Relaxed structures from a DFT study of these cases:
- the reaction Mg(OiPr)* + F* + iPrOH(g) → Mg(OiPr)2* + HF(g) at a top Mg atom (originally bonded to 5 F) on MgF2(110)
- the reaction Mg(OiPr)2* → Mg vacancy + Mg(OiPr)2(g) at a top Mg atom (originally bonded to 5 F) on MgF2(110)
- the reaction Mg* + 2 F* → Mg vacancy + MgF2(g) at a top Mg atom (originally bonded to 5 F) on MgF2(110)
- the reaction Mg* + 2 F* + 2 iPrOH(g) → Mg vacancy + Mg(OiPr)2(g) + 2 HF(g) at a top Mg atom (originally bonded to 5 F) on MgF2(110)
- the vacancy left by removing a top Mg atom (originally bonded to 5 F) and 2 F on MgF2(110)
- the etch reaction MgF2(s) + 2 iPrOH(g) → Mg(OiPr)2(g) + 2 HF(g) of bulk MgF2 (P42/mnm)
- a top Mg atom (originally bonded to 5 F) carrying 1 OiPr (the surface has 1 F fewer) on MgF2(110)
- a top Mg atom (originally bonded to 5 F) carrying 2 OiPr (the surface has 2 F fewer) on MgF2(110)

They can include metastable forms and reference structures, such as a clean host or a free molecule. Learned potentials proposed many of the starting structures, and made any amorphous part.

A slab (C6F94H14Mg48O2), relaxed in r2SCAN+rVV10 with the first 40 atoms held:
164
Lattice="13.0206 0 0 6.5103 12.1487 0 0 0 30" pbc="T T F"
F 0.002 -0.001 6
F 6.512 -0.001 6
F 6.512 3.036 6
F 13.023 3.036 6
F 6.512 6.074 6
F 13.022 6.073 6
F 6.512 9.111 6
F 13.022 9.111 6
Mg 6.51 1.518 7.135
Mg 13.02 1.518 7.135
Mg 6.51 4.555 7.135
Mg 13.02 4.555 7.135
Mg 6.51 7.592 7.135
Mg 13.02 7.592 7.135
Mg 6.51 10.629 7.135
Mg 13.02 10.629 7.135
F 2.028 1.517 7.167
F 4.482 1.518 7.162
F 8.538 1.517 7.167
F 10.992 1.518 7.162
F 4.481 4.555 7.162
F 8.538 4.554 7.167
F 10.992 4.554 7.162
F 15.048 4.555 7.167
F 4.481 7.592 7.163
F 8.538 7.591 7.167
F 10.992 7.591 7.162
F 15.048 7.592 7.167
F 8.538 10.629 7.167
F 10.992 10.629 7.162
F 15.048 10.629 7.167
F 17.503 10.629 7.162
Mg 3.255 -0.001 7.346
Mg 9.765 -0.001 7.346
Mg 3.255 3.036 7.346
Mg 9.765 3.036 7.346
Mg 3.255 6.074 7.346
Mg 9.765 6.073 7.346
Mg 9.765 9.11 7.346
Mg 16.275 9.111 7.346
F 6.511 0.002 8.546
F 13.015 6.071 8.545
F 6.509 9.111 8.549
F 13.019 9.111 8.546
F 6.509 3.035 8.555
F 13.018 3.038 8.555
F 6.506 6.074 8.557
F 6.51 12.147 8.557
F 3.266 0.009 9.266
F 9.768 0.004 9.252
F 3.256 3.036 9.271
F 9.767 3.036 9.257
F 9.766 6.068 9.252
F 16.268 6.063 9.266
F 9.756 9.122 9.253
F 16.289 9.099 9.253
F 1.311 1.524 10.521
F 5.219 1.513 10.548
F 7.809 1.529 10.543
Mg 9.77 1.518 10.532
F 11.729 1.512 10.547
Mg 6.504 3.043 10.543
Mg 13.027 3.03 10.543
F 5.2 4.549 10.525
F 11.722 4.543 10.545
F 7.803 4.561 10.544
Mg 9.762 4.554 10.532
F 14.312 4.56 10.545
Mg 13.009 6.075 10.519
F 5.211 7.594 10.535
F 7.799 7.581 10.547
Mg 9.759 7.595 10.51
F 11.718 7.599 10.506
F 14.32 7.583 10.533
Mg 16.277 7.578 10.54
Mg 6.511 9.111 10.525
Mg 13.021 9.111 10.524
F 7.81 10.628 10.533
Mg 9.765 10.644 10.54
F 11.722 10.638 10.536
F 14.324 10.623 10.504
Mg 16.283 10.626 10.511
Mg 13.033 12.147 10.519
Mg 0.017 0.007 10.551
Mg 3.267 1.527 10.555
Mg 3.244 4.546 10.555
Mg 6.493 6.066 10.551
F 18.242 10.641 10.55
F 3.203 0.018 11.831
F 9.765 3.036 11.799
F 3.307 6.055 11.831
F 9.762 6.086 11.784
F 9.775 9.105 11.779
F 16.264 9.116 11.779
F 16.278 12.135 11.784
F 3.254 3.036 11.861
F 13.081 2.981 12.531
F 6.453 3.092 12.531
F 12.966 6.099 12.493
F 6.512 9.111 12.505
F 13.023 9.111 12.505
F 13.078 12.122 12.493
F 0.088 0.036 12.557
F 6.425 6.037 12.557
F 4.551 1.521 13.744
Mg 9.765 3.036 13.711
F 14.981 4.552 13.745
Mg 9.733 6.082 13.689
Mg 9.77 9.112 13.68
Mg 16.272 9.109 13.68
Mg 16.31 12.139 13.689
Mg 3.268 0.01 13.756
F 8.559 1.484 13.835
Mg 3.254 3.037 13.806
F 10.974 4.588 13.833
Mg 16.265 6.063 13.756
F 8.528 7.612 13.836
F 15.035 7.61 13.83
F 11.008 10.61 13.828
F 17.515 10.608 13.834
Mg 6.541 1.502 13.86
F 11.003 1.512 13.879
F 8.529 4.561 13.88
Mg 12.99 4.57 13.86
F 4.492 7.613 13.855
Mg 6.51 7.599 13.907
F 10.981 7.588 13.922
Mg 13.013 7.595 13.91
Mg 6.512 10.622 13.908
F 8.53 10.607 13.857
Mg 13.03 10.626 13.91
F 15.062 10.634 13.924
Mg 13.06 1.517 14.035
Mg 6.472 4.554 14.036
O 2.125 1.51 14.545
O 4.387 4.562 14.545
F 6.452 0.003 15.045
F 13.078 6.069 15.045
F 6.739 2.965 15.054
F 12.794 3.107 15.053
F 6.652 6.128 15.114
F 6.511 9.11 15.066
F 13.021 9.111 15.061
F 19.389 12.093 15.114
H 15.694 6.442 15.839
H 10.348 11.779 15.838
C 2.55 1.424 15.955
H 3.472 2.018 16.047
H 3.04 4.054 16.047
C 3.962 4.648 15.955
H 4.424 6.751 16.191
H 8.599 11.469 16.193
C 3.582 6.073 16.34
C 9.441 12.147 16.34
H 14.253 2.987 16.696
H 5.277 3.083 16.696
H 13.656 1.35 16.94
C 1.532 1.97 16.935
C 4.979 4.101 16.935
H 5.877 4.72 16.94
H 3.311 6.094 17.396
H 9.714 12.127 17.395
H 1.976 1.953 17.933
H 4.536 4.119 17.933

A slab (C6F94H14Mg48O2), relaxed in r2SCAN+rVV10 with the first 40 atoms held:
164
Lattice="13.0206 0 0 6.5103 12.1487 0 0 0 30" pbc="T T F"
F 0.002 -0.001 6
F 6.512 -0.001 6
F 6.512 3.036 6
F 13.023 3.036 6
F 6.512 6.074 6
F 13.022 6.073 6
F 6.512 9.111 6
F 13.022 9.111 6
Mg 6.51 1.518 7.135
Mg 13.02 1.518 7.135
Mg 6.51 4.555 7.135
Mg 13.02 4.555 7.135
Mg 6.51 7.592 7.135
Mg 13.02 7.592 7.135
Mg 6.51 10.629 7.135
Mg 13.02 10.629 7.135
F 2.028 1.517 7.167
F 4.482 1.518 7.162
F 8.538 1.517 7.167
F 10.992 1.518 7.162
F 4.481 4.555 7.162
F 8.538 4.554 7.167
F 10.992 4.554 7.162
F 15.048 4.555 7.167
F 4.481 7.592 7.163
F 8.538 7.591 7.167
F 10.992 7.591 7.162
F 15.048 7.592 7.167
F 8.538 10.629 7.167
F 10.992 10.629 7.162
F 15.048 10.629 7.167
F 17.503 10.629 7.162
Mg 3.255 -0.001 7.346
Mg 9.765 -0.001 7.346
Mg 3.255 3.036 7.346
Mg 9.765 3.036 7.346
Mg 3.255 6.074 7.346
Mg 9.765 6.073 7.346
Mg 9.765 9.11 7.346
Mg 16.275 9.111 7.346
F 13.014 0.001 8.546
F 6.51 6.071 8.543
F 6.508 9.112 8.545
F 13.019 9.112 8.548
F 6.508 3.038 8.553
F 13.017 3.035 8.552
F 13.019 6.074 8.553
F 13.014 12.147 8.557
F 3.251 0.015 9.269
F 3.259 3.036 9.277
F 9.77 3.035 9.255
F 3.269 6.059 9.267
F 9.772 6.07 9.252
F 9.78 9.125 9.253
F 16.27 9.101 9.256
F 16.28 12.145 9.254
F 1.291 1.51 10.543
F 5.2 1.528 10.533
F 7.805 1.507 10.533
Mg 9.762 1.513 10.526
F 11.722 1.528 10.543
Mg 6.51 3.028 10.538
Mg 13.029 3.042 10.535
F 7.812 4.545 10.534
F 14.333 4.549 10.516
Mg 9.772 4.554 10.529
F 11.731 4.561 10.546
Mg 6.524 6.076 10.512
Mg 13.041 6.068 10.542
F 5.214 7.585 10.533
F 7.816 7.6 10.498
Mg 9.775 7.598 10.511
F 11.734 7.583 10.55
F 14.323 7.595 10.52
Mg 16.277 7.577 10.533
Mg 6.514 9.111 10.523
Mg 13.024 9.111 10.523
F 7.809 10.64 10.532
Mg 9.767 10.649 10.54
F 11.723 10.625 10.539
F 14.312 10.64 10.547
Mg 16.27 10.621 10.521
F 18.228 10.619 10.515
Mg 19.519 12.146 10.519
Mg 6.492 0.006 10.55
Mg 3.243 1.532 10.57
Mg 3.269 4.544 10.566
F 5.222 4.558 10.553
F 3.309 0.017 11.841
F 9.76 3.029 11.789
F 9.767 6.086 11.78
F 16.221 6.068 11.831
F 9.752 9.112 11.777
F 16.282 9.102 11.794
F 16.274 12.134 11.789
F 3.234 3.042 11.882
F 6.489 2.975 12.522
F 13.083 3.087 12.521
F 13.13 6.045 12.541
F 6.573 6.107 12.483
F 6.516 9.107 12.505
F 13.045 9.105 12.505
F 19.479 12.123 12.494
F 6.425 0.03 12.554
F 1.965 1.537 13.747
Mg 9.762 3.029 13.698
F 4.562 4.535 13.672
Mg 9.821 6.08 13.686
Mg 9.763 9.119 13.677
Mg 16.284 9.096 13.7
Mg 16.247 12.133 13.695
Mg 3.248 0.019 13.771
F 10.978 1.484 13.84
F 11.009 4.536 13.837
Mg 6.556 4.568 13.832
F 8.57 4.588 13.831
Mg 3.306 6.051 13.751
F 11.011 7.627 13.796
F 8.527 10.617 13.83
F 15.045 10.597 13.838
F 8.533 1.508 13.883
Mg 12.996 1.503 13.859
Mg 3.246 3.055 13.852
F 4.511 7.601 13.865
Mg 6.54 7.596 13.907
F 8.566 7.586 13.923
Mg 13.025 7.595 13.902
F 15.062 7.584 13.943
Mg 6.508 10.624 13.907
F 11.004 10.612 13.882
Mg 13.025 10.615 13.908
F 17.497 10.626 13.925
Mg 6.477 1.517 14.03
Mg 13.056 4.547 13.993
O 4.403 1.515 14.548
O 15.146 4.619 14.582
F 0.055 0.002 15.044
F 12.842 2.971 15.048
F 6.723 3.118 15.045
F 6.495 6.06 15.026
F 12.774 6.107 15.071
F 6.525 9.11 15.059
F 13.021 9.101 15.064
F 13.19 12.088 15.1
H 2.307 0.051 15.775
H 4.303 5.955 15.811
C 3.984 1.488 15.961
C 15.258 5.116 15.974
H 14.801 6.109 15.972
H 3.242 2.295 16.089
H 10.452 11.485 16.131
C 3.267 0.183 16.292
H 4.232 4.3 16.378
C 3.697 5.252 16.394
H 5.643 2.641 16.76
H 13.414 4.325 16.787
H 5.801 0.894 16.949
C 5.096 1.725 16.963
H 1.758 3.233 16.958
C 14.482 4.282 16.974
H 2.996 0.171 17.348
H 3.73 5.632 17.416
H 4.647 1.79 17.956
H 14.674 4.678 17.973

A slab (C6F94H14Mg48O2), relaxed in r2SCAN+rVV10 with the first 40 atoms held:
164
Lattice="13.0206 0 0 6.5103 12.1487 0 0 0 30" pbc="T T F"
F 0.002 -0.001 6
F 6.512 -0.001 6
F 6.512 3.036 6
F 13.023 3.036 6
F 6.512 6.074 6
F 13.022 6.073 6
F 6.512 9.111 6
F 13.022 9.111 6
Mg 6.51 1.518 7.135
Mg 13.02 1.518 7.135
Mg 6.51 4.555 7.135
Mg 13.02 4.555 7.135
Mg 6.51 7.592 7.135
Mg 13.02 7.592 7.135
Mg 6.51 10.629 7.135
Mg 13.02 10.629 7.135
F 2.028 1.517 7.167
F 4.482 1.518 7.162
F 8.538 1.517 7.167
F 10.992 1.518 7.162
F 4.481 4.555 7.162
F 8.538 4.554 7.167
F 10.992 4.554 7.162
F 15.048 4.555 7.167
F 4.481 7.592 7.163
F 8.538 7.591 7.167
F 10.992 7.591 7.162
F 15.048 7.592 7.167
F 8.538 10.629 7.167
F 10.992 10.629 7.162
F 15.048 10.629 7.167
F 17.503 10.629 7.162
Mg 3.255 -0.001 7.346
Mg 9.765 -0.001 7.346
Mg 3.255 3.036 7.346
Mg 9.765 3.036 7.346
Mg 3.255 6.074 7.346
Mg 9.765 6.073 7.346
Mg 9.765 9.11 7.346
Mg 16.275 9.111 7.346
F 13.014 0.001 8.545
F 6.51 6.071 8.543
F 6.508 9.112 8.545
F 13.019 9.111 8.548
F 6.509 3.038 8.552
F 13.018 3.034 8.551
F 13.019 6.074 8.553
F 13.014 12.147 8.557
F 3.251 0.015 9.269
F 3.259 3.036 9.277
F 9.77 3.035 9.255
F 3.27 6.059 9.267
F 9.772 6.071 9.252
F 9.78 9.126 9.253
F 16.27 9.101 9.256
F 16.28 12.145 9.254
F 1.291 1.511 10.543
F 5.2 1.528 10.532
F 7.805 1.506 10.533
Mg 9.763 1.513 10.526
F 11.723 1.528 10.541
Mg 6.51 3.028 10.538
Mg 13.029 3.042 10.534
F 7.812 4.545 10.534
F 14.333 4.549 10.515
Mg 9.772 4.554 10.529
F 11.731 4.561 10.544
Mg 6.525 6.076 10.513
Mg 13.041 6.068 10.541
F 5.214 7.584 10.532
F 7.816 7.6 10.499
Mg 9.775 7.599 10.511
F 11.735 7.582 10.548
F 14.323 7.595 10.52
Mg 16.278 7.577 10.534
Mg 6.514 9.111 10.522
Mg 13.024 9.11 10.523
F 7.81 10.64 10.532
Mg 9.768 10.65 10.541
F 11.724 10.625 10.538
F 14.312 10.64 10.548
Mg 16.27 10.621 10.521
F 18.228 10.619 10.513
Mg 19.519 12.146 10.518
Mg 6.492 0.006 10.55
Mg 3.244 1.532 10.571
Mg 3.269 4.544 10.566
F 5.222 4.558 10.552
F 3.311 0.018 11.841
F 9.759 3.029 11.789
F 9.768 6.086 11.78
F 16.223 6.068 11.831
F 9.755 9.112 11.778
F 16.283 9.102 11.794
F 16.275 12.134 11.788
F 3.235 3.042 11.883
F 6.49 2.975 12.522
F 13.082 3.088 12.518
F 13.128 6.046 12.541
F 6.573 6.107 12.482
F 6.515 9.108 12.504
F 13.043 9.103 12.505
F 19.477 12.123 12.491
F 6.423 0.03 12.553
F 1.962 1.539 13.743
Mg 9.762 3.029 13.698
F 4.564 4.535 13.669
Mg 9.819 6.081 13.686
Mg 9.762 9.121 13.679
Mg 16.283 9.095 13.699
Mg 16.247 12.133 13.695
Mg 3.247 0.021 13.772
F 10.977 1.485 13.839
F 11.008 4.538 13.834
Mg 6.555 4.567 13.833
F 8.569 4.588 13.833
Mg 3.308 6.05 13.753
F 11.01 7.627 13.803
F 8.527 10.619 13.824
F 15.046 10.596 13.835
F 8.533 1.509 13.883
Mg 12.994 1.504 13.857
Mg 3.248 3.054 13.855
F 4.512 7.602 13.867
Mg 6.541 7.598 13.907
F 8.564 7.587 13.918
Mg 13.025 7.593 13.905
F 15.062 7.583 13.94
Mg 6.508 10.625 13.904
F 11.003 10.613 13.888
Mg 13.026 10.614 13.906
F 17.497 10.624 13.927
Mg 6.477 1.516 14.031
Mg 13.057 4.547 13.991
O 4.402 1.512 14.549
O 15.149 4.617 14.583
F 0.05 0.003 15.04
F 12.839 2.972 15.046
F 6.717 3.118 15.046
F 6.496 6.061 15.026
F 12.781 6.104 15.072
F 6.539 9.113 15.059
F 13.024 9.102 15.063
F 13.197 12.087 15.096
H 2.281 0.081 15.761
H 4.319 5.933 15.814
C 3.984 1.485 15.964
C 15.266 5.112 15.975
H 14.818 6.11 15.974
H 3.263 2.31 16.098
H 10.402 11.479 16.141
C 3.237 0.195 16.289
H 4.232 4.276 16.371
C 3.706 5.233 16.394
H 5.659 2.604 16.778
H 13.416 4.318 16.776
H 5.798 0.852 16.934
C 5.103 1.691 16.966
H 1.768 3.239 16.977
C 14.482 4.286 16.975
H 2.951 0.193 17.341
H 3.744 5.607 17.418
H 4.659 1.742 17.962
H 14.66 4.697 17.971
